DFT results

crystal  space group  theory  remark  result
MgIn2GeN4  I-42m  the study of doping limits (r2SCAN, against HSE06's band edges)  -  n-type doping limit below the conduction-band bottom -1.16 eV; p-type doping limit above the valence-band top 1.32 eV; lower doping limit -1.16 eV
La23ZrAl72  P-6m2  r2SCAN meta-GGA  -  magnetic moment 0.00 μB per atom
InSiS3  P-31m  r2SCAN+rVV10  -  depth of the self-trapped hole's level 0.68 eV; hole self-trapping energy 0.127 eV
GaAlP2  P-4m2  a search for surface states (r2SCAN)  may differ on a face or cut of like energy  theoretical reach of empty surface states into the gap 0.46 eV; theoretical reach of filled surface states into the gap 0.00 eV; theoretical part of the gap that surface states fill 0.46 eV